{"formula": "rhombohedral Ga4AsSb3", "sg": "No. 160", "case": "+4.5% (0001) biaxial strain", "xc": "PBE+D3(BJ)", "average in-plane stress (σxx + σyy)/2 (tensile > 0) [GPa]": 4.442}
{"formula": "Ge2Sb2Te5", "sg": "Cm", "case": "+2% biaxial strain in the (001) plane", "xc": "rev-vdW-DF2", "average in-plane stress (σxx + σyy)/2 (tensile > 0) [GPa]": 1.567}
{"formula": "tetragonal LiAgGa2S4", "sg": "No. 121", "case": "+2.4% biaxial strain in (001), no Poisson relaxation", "xc": "GGA-PBEsol", "average in-plane stress (σxx + σyy)/2 (tensile > 0) [GPa]": 2.919}
{"formula": "rhombohedral ScGa2AlO6", "sg": "No. 146", "case": "+3% (0001) biaxial strain", "xc": "GGA-PBE", "average in-plane stress (σxx + σyy)/2 (tensile > 0) [GPa]": 11.64}
{"formula": "LuInTa2O8", "sg": "P2", "case": "+3% biaxial strain in the (001) plane, other dimensions held", "xc": "r²SCAN", "average in-plane stress (σxx + σyy)/2 (tensile > 0) [GPa]": 10.46}
{"formula": "Au2Cu2In3Sn", "sg": "Pmm2", "case": "-1% biaxial strain in the (010) plane", "xc": "GGA-PBE", "average in-plane stress (σxx + σyy)/2 (tensile > 0) [GPa]": -0.093}
{"formula": "Sn2GeTe3", "sg": "P-3m1", "case": "+2% biaxial strain in the (11-20) plane", "xc": "r²SCAN", "average in-plane stress (σxx + σyy)/2 (tensile > 0) [GPa]": 1.854}
{"formula": "CsSnBrI2 perovskite", "sg": "No. 123", "case": "-0.75% (001) biaxial strain", "xc": "r²SCAN", "average in-plane stress (σxx + σyy)/2 (tensile > 0) [GPa]": -0.364}
{"formula": "stannite copper cadmium tin selenide", "case": "+1% biaxial strain in (001), no Poisson relaxation", "xc": "GGA-PBEsol", "remark": "doubtful", "average in-plane stress (σxx + σyy)/2 (tensile > 0) [GPa]": 1.250}
{"formula": "orthorhombic PdAg2ZnAl4", "sg": "No. 38", "case": "-0.8% (010) biaxial strain", "xc": "GGA-PBEsol", "average in-plane stress (σxx + σyy)/2 (tensile > 0) [GPa]": -0.235}
{"formula": "rhombohedral lithium orthotellurate (Li6TeO6)", "sg": "No. 148", "case": "+3.6% biaxial strain in (0001), no Poisson relaxation", "xc": "GGA-PBE", "average in-plane stress (σxx + σyy)/2 (tensile > 0) [GPa]": 5.635}
{"formula": "rutile iridium(IV) oxide", "case": "-0.75% (001) biaxial strain", "xc": "GGA-PBEsol", "remark": "doubtful", "average in-plane stress (σxx + σyy)/2 (tensile > 0) [GPa]": -3.749}
{"formula": "trigonal Sn2GeSeTe2", "sg": "No. 164", "case": "-1.6% (0001) biaxial strain", "xc": "GGA-PBEsol", "average in-plane stress (σxx + σyy)/2 (tensile > 0) [GPa]": -1.182}
{"formula": "monoclinic Cu4O2SeS", "sg": "No. 3", "case": "-0.75% (001) biaxial strain", "xc": "GGA-PBEsol", "remark": "doubtful", "average in-plane stress (σxx + σyy)/2 (tensile > 0) [GPa]": -0.746}
{"formula": "zinc-blende ZnS", "sg": "No. 216", "case": "+1% (111) biaxial strain", "xc": "GGA-PBEsol", "remark": "doubtful", "average in-plane stress (σxx + σyy)/2 (tensile > 0) [GPa]": 1.371}
{"formula": "rhombohedral ScInN2", "sg": "No. 166", "case": "-2% (0001) biaxial strain", "xc": "GGA-PBE", "average in-plane stress (σxx + σyy)/2 (tensile > 0) [GPa]": -8.936}
{"formula": "monoclinic ScAl3O6", "sg": "No. 8", "case": "+3.6% (100) biaxial strain", "xc": "r²SCAN", "average in-plane stress (σxx + σyy)/2 (tensile > 0) [GPa]": 10.71}
{"formula": "tetragonal BaSrZr2O6", "sg": "No. 123", "case": "+3.6% (001) biaxial strain", "xc": "GGA-PBEsol", "average in-plane stress (σxx + σyy)/2 (tensile > 0) [GPa]": 11.07}
{"formula": "kesterite copper zinc tin selenide", "sg": "No. 82", "case": "-1.5% (001) biaxial strain", "xc": "GGA-PBEsol", "remark": "doubtful", "average in-plane stress (σxx + σyy)/2 (tensile > 0) [GPa]": -1.198}
{"formula": "trigonal InTe2", "sg": "No. 164", "case": "-1% (001) biaxial strain", "xc": "PET-MAD-S 1.6 (machine-learned potential)", "average in-plane stress (σxx + σyy)/2 (tensile > 0) [GPa]": -0.689}
{"formula": "tetragonal strontium hafnium oxide", "sg": "No. 140", "case": "-1.6% (001) biaxial strain", "xc": "GGA-PBE", "average in-plane stress (σxx + σyy)/2 (tensile > 0) [GPa]": -5.030}
{"formula": "MoWO6", "sg": "P4mm", "case": "-2.4% biaxial strain in the (001) plane", "xc": "GGA-PBE", "average in-plane stress (σxx + σyy)/2 (tensile > 0) [GPa]": -7.599}
{"formula": "orthorhombic Hf2ZrNbO8", "sg": "No. 25", "case": "-2% (001) biaxial strain", "xc": "GGA-PBEsol", "average in-plane stress (σxx + σyy)/2 (tensile > 0) [GPa]": -12.85}
{"formula": "CdIn2O4", "sg": "Imma", "case": "+1.5% biaxial strain in the (001) plane, other dimensions held", "xc": "GGA-PBEsol", "average in-plane stress (σxx + σyy)/2 (tensile > 0) [GPa]": 4.318}
{"formula": "CuTaS3", "sg": "Pnma", "case": "+2% biaxial strain in the (001) plane", "xc": "GGA-PBEsol", "remark": "doubtful", "average in-plane stress (σxx + σyy)/2 (tensile > 0) [GPa]": 2.264}
{"formula": "orthorhombic Si2GeO6", "sg": "No. 21", "case": "-2.4% (001) biaxial strain", "xc": "GGA-PBE", "average in-plane stress (σxx + σyy)/2 (tensile > 0) [GPa]": -2.830}
{"formula": "tetragonal niobium monoarsenide (NbAs)", "sg": "No. 109", "case": "-2.4% (001) biaxial strain", "xc": "GGA-PBEsol", "average in-plane stress (σxx + σyy)/2 (tensile > 0) [GPa]": -7.322}
{"formula": "Ge3Si3N8", "sg": "Imm2", "case": "-2.25% biaxial strain in the (001) plane, other dimensions held", "xc": "GGA-PBEsol", "average in-plane stress (σxx + σyy)/2 (tensile > 0) [GPa]": -16.22}
{"formula": "Ge2Ga2Te5", "sg": "P-3m1", "case": "-1% biaxial strain in the (0001) plane", "xc": "LDA", "average in-plane stress (σxx + σyy)/2 (tensile > 0) [GPa]": -0.957}
{"formula": "tetragonal In5Sb3As2", "sg": "No. 119", "case": "-2.25% (001) biaxial strain", "xc": "r2SCAN+SOC", "average in-plane stress (σxx + σyy)/2 (tensile > 0) [GPa]": -1.610}
{"formula": "monoclinic TaW6", "sg": "No. 12", "case": "-2.4% (001) biaxial strain", "xc": "r²SCAN", "average in-plane stress (σxx + σyy)/2 (tensile > 0) [GPa]": -14.26}
{"formula": "tetragonal In2SbBi", "sg": "No. 99", "case": "+2.4% (110) biaxial strain", "xc": "PBE+D3(BJ)", "average in-plane stress (σxx + σyy)/2 (tensile > 0) [GPa]": 1.345}